- Nb3Ru6In2Ga (space group Immm): optB88-vdW (remark: doubtful: it includes the strain energy of another functional's geometry) energy of mixing from NbRu2Ga and NbRu2In in the Fm-3m structure 6.246 meV/atom